PBE0-D3(BJ) on r2SCAN+rVV10 geometries run on a-GeSe, reaction Ge-Se + H2 → Ge-H + H-Se of one molecule with one Ge-Se bond, lowest of all such bonds tested (remark: barely checked against measurements; a learned potential made the glass; probably about 0.2 eV too low, to judge by coupled cluster on molecules; a higher saddle may lie on the way) finished: transition-state energy relative to the gas-phase molecule and pristine glass = 0.93 eV